DFT results

Compound & Symmetry & Case & Method & Remark & Result \\
\hline
TiZr3Sr4O12 & P-1 & N-for-O substitution, site 2i at 0.24 0.73 0.53 & r2SCAN with HSE06 band edges & - & emission width at 300 K (electron capture at charge 0) 0.71 eV \\
MgCaBaAsP & Cmc21 & Ca vacancy & HSE06 hybrid DFT & further charges may be stable & transition level above valence band (-1/-2) 0.09 eV; transition level below conduction band (-1/-2) 1.22 eV \\